DFT results

Task: estimate the rev-vdW-DF2 result for HI/Rh(111), clean surface (coverage 1.01 per nm², intact) (remark: the same calculation in r2SCAN+rVV10 missed its lab check; at best metastable, as a reacted form is lower in r2SCAN+rVV10).
Answer: energy of adsorption, negative when adsorption is favorable -0.84 eV